According to HSE06, an O vacancy holding two H in amorphous InGaZnO4 of low density (5.24 g/cm³) (remark: a learned potential made the glass; not checked against measurements; the RPA puts such levels lower in energy) has a std. dev. of the charge-state transition level ε(+2/0) over sites of 0.09 eV and a standard deviation over sites of the transition level ε(+2/0), including any exothermic hop at each charge of 0.28 eV.